A W atom (in Cl5W; bonded to 5 Cl, and to O of the surface) of reacted WCl6 (split into Cl5W (on O and Zr) and Cl (on Zr)) on clean monoclinic ZrO2(-111) surface (θ = 0.75 nm⁻²) was studied in r2SCAN on r2SCAN+rVV10 geometries (remark: other products may be lower; less sure, as electrons probably drifted into a level that the hole pulls down), where its Bader charge of W (with the core hole, counting its charge) equals 2.23 e and its adsorbate's gain of Bader electrons with the core hole (which overstates the charge transfer) equals 0.57.
Within DFT-HSE06, ZrO2 (polar orthorhombic, Pca2_1) with Mg on 3.12% of cation sites and O-site vacancies of which 1.56% of O sites are compensating and 1.56% uncompensated (cell and ions relaxed to zero stress, single Zr31MgO62 SQS cell, single-domain state, 1 along the long axis, 3 along P measured from the fluorite phase) (remark: not checked against measurements) is found to have an elastic constant C44 of 81 GPa, an elastic constant C55 of 71 GPa and an elastic constant C66 of 108 GPa.
A C atom (in C9H21O3Ti; bonded to 3 H and C; one of 6 alike) of the adsorbed product of the step N-H* + Ti(OiPr)4 → N-Ti(OiPr)3* + iPrOH on TiN(111) with a full NH adlayer extending the nitrogen sublattice (θ = 1.08 nm⁻²) was studied in r2SCAN ΔSCF on r2SCAN+rVV10 geometries (remark: not checked against measurements; an idealized termination; the product may have lower forms), where its initial-state part of the C 1s shift (relative to C bonded to 3 H and C in gaseous Ti(OiPr)4, after adding the adsorbate-free surface's work function) equals -0.15 eV.
Within rev-vdW-DF2//r2SCAN+rVV10, the etch step (*Si)2(*SiH)Si(OH) + HF(g) + HF(g) → (*Si)2SiF(OH) + *SiH2 + HF(g) (HF breaking the Si-Si dimer bond, with a second HF as the proton's relay) on Si(100)-(2×1):H,OH in which every dimer carries one OH and one H and every OH sits on the same side of the row (simulation cell with a 1.18 nm² cross-section parallel to the surface) (remark: r2SCAN+rVV10 missed its lab check on barriers; a higher saddle may lie on the way; the surface is metastable, as it has a lower form) is found to have an activation barrier (from the adsorbed state) of 1.83 eV, a transition-state energy (relative to the separated reactants) of 0.42 eV and a reverse barrier (from the adsorbed products) of 2.20 eV.